HSE06 hybrid DFT predicts that MgRh5 (P-62m) (-1% biaxial strain in the (0001) plane) has an average volume per atom of 14 Å^3/atom.
PET-OMat-S (machine-learned potential) gives In2Al2N3Sb (Pm) (biaxial ε_∥ = +3%, (100) plane) a min. optical phonon freq. at Γ (imag. as negative) of 66.13 1/cm.
HSE06 hybrid DFT gives AlInGa2N2As2 (Pm) a heat of formation of -0.3 eV/atom.
SCAN gives HfRuI6 (P-31m) (biaxial ε_∥ = +1.5%, (0001) plane) a theoretical energy band gap of 1.7 eV.
HSE06 hybrid DFT predicts that LuGa2AlO6 (R-3) has a heat of formation of -2.6 eV/atom.
MACE-MPA-0 (machine-learned potential) predicts that Ag2CdGeSe2S2 (P1) has an arithmetic mean of the Voigt and Reuss shear moduli of 13.51 GPa, a VRH-averaged elastic modulus E of 36.93 GPa, a Poisson's ratio (Voigt–Reuss–Hill average) of 0.367, a longitudinal sound speed in the polycrystalline material of 3.566 km/s, a shear sound speed (polycrystalline) of 1.635 km/s and a Debye temperature from elastic constants of 186.2 K.
HSE06 hybrid DFT predicts that Pt5Ni (P4/mmm) (remark: doubtful) has an average volume per atom of 15 Å^3/atom.
HSE06 hybrid DFT predicts that Sr2K2AsPO8 (Amm2) (keeping the Sr2Ag2AsPO8 lattice) has a theoretical lowest direct band-gap energy E_dir of 6.173 eV.
DFT (PBEsol) gives K3Ag2AuF6 (C2/m) a heat of formation of -1.7 eV/atom.
r2SCAN meta-GGA predicts that SrInZn2Ga (Imm2) has a heat of formation of -0.4 eV/atom.
r2SCAN meta-GGA gives SrLaAgSe3 (C2/m) an average volume per atom of 28 Å^3/atom.
DFT (PBEsol) gives TiTaAl (P6_3/mmc) (remark: without LO-TO splitting) a highest phonon wavenumber at q = 0 (without LO–TO splitting) of 357 1/cm.